First-principles data

We ran DFT (PBEsol) on BaCu3AuTe2 (space group P4/nmm) and found that its formation energy is -0.5 eV per atom.